PbGeF6 (space group R-3), (10-10) face by DFT (r2SCAN) => E_surf 0.29 J m-2
NbSeBr3 (space group P2/c), (110) face by r2SCAN+rVV10 => E_surf 0.16 J m-2
LuHf3Be4Ge3Si (space group P-6m2), (21-31) face by DFT (r2SCAN) => E_surf 1.96 J m-2
Ti8C3N5 (space group R-3m), (01-12) surface by DFT (r2SCAN) => E_surf 1.56 J m-2
Sr6Mg23Bi (space group Fm-3m), (100) face, another termination by DFT (r2SCAN) => E_surf 0.69 J m-2
Ti2Be3Ge (space group P63/mmc), (11-20) surface by DFT (r2SCAN) => E_surf 2.18 J m-2
Zn4Ga3B3O13 (space group P-43n), (111) surface by DFT (r2SCAN) (remark: may be polar) => E_surf 1.36 J m-2
Cs2TlSb3As4 (space group P212121), (110) face by r2SCAN+rVV10 => E_surf 0.18 J m-2
CaMnSb3 (space group Pbcm), (211) surface by DFT (r2SCAN) (remark: perhaps lowered by a distortion) => E_surf 0.50 J m-2
SnPTe3 (space group R-3), (10-14) face by r2SCAN+rVV10 (remark: perhaps lowered by a distortion) => E_surf 0.23 J m-2
TiNb2C3 (space group C2/m), (131) surface by DFT (r2SCAN) => E_surf 1.65 J m-2
Tl2Sb3AsO12 (space group P312), (0001) face by r2SCAN+rVV10 => E_surf 0.18 J m-2
NbGe2 (space group Pnma), (001) face by DFT (r2SCAN) => E_surf 0.98 J m-2
Ni2AlO4 (space group Fd-3m), (310) face by DFT (r2SCAN) => E_surf 1.54 J m-2
Zr3TiSn4O12 (space group R3m), (02-21) face by DFT (r2SCAN) (remark: perhaps lowered by a distortion) => E_surf 0.95 J m-2
LiCoPd2Be14 (space group P3m1), (10-10) face, NM calculation by DFT (r2SCAN) => E_surf 2.37 J m-2